Q: What does transition-state theory on r2SCAN+rVV10 give for the reaction N-H* + HfCl4 → N-HfCl3* + HCl at a full inhibitor layer of dichlorodimethylsilane (bound by SiMe2Cl2 + H* → SiC2H6Cl* + HCl; 2.6 per nm²) on amorphous Si3N4 with 4.3 NH2 and 4.3 NH per nm² (1.16 nm² cell, gas at 10 Pa) (remark: not checked against measurements; its edge-sharing tetrahedra may be unusually reactive; one patch of a glass that a learned potential made; the slab has a lower form; with estimated vibrations)?
A: The log10 of the net rate per site in s⁻¹, ignoring competing reactions (150 °C) is -10.2, the log10 of the net rate per site in s⁻¹, ignoring competing reactions (250 °C) is -8.7 and the log10 of the net rate per site in s⁻¹, ignoring competing reactions (350 °C) is -7.7.